{"compound": "RbAg₂BrCl₂", "space_group": "P2₁/m, no. 11", "method": "r2SCAN + SOC", "spin-orbit-induced spin splitting in the valence band [meV]": 0.00, "valence-band spin-splitting constant [eV Å]": 0.00, "conduction-band spin splitting Δc [meV]": 0.00, "conduction band spin splitting parameter αc [eV Å]": 0.00}